Computed values

PET-OMAD-S (machine-learned potential) predicts that CdHg2Zn2Se5 (space group R3m) (+3.6% biaxial strain in the (0001) plane, other dimensions held) has an energy relative to the unstrained cell of 23.43 meV/atom and a mean in-plane stress, positive in tension of 3.709 GPa.
SevenNet-0 (machine-learned potential) gives Pd2Ta3 (space group I4/mmm) (+2% isotropic strain within the (001) plane) an energy relative to the unstrained cell of 5.104 meV/atom and a mean in-plane stress, positive in tension of 2.405 GPa.
DFT-PBEsol gives chalcopyrite P2SnZn (+1.6% isotropic strain within the (100) plane) an energy relative to the unstrained cell of 3.736 meV/atom and a mean in-plane stress, positive in tension of 1.650 GPa.
DFT-r2SCAN gives MgCd2HgS4 (space group Pm) (+2.4% uniaxial strain along [001]) an energy relative to the unstrained cell of 2.173 meV/atom and a uniaxial stress, positive in tension of 1.196 GPa.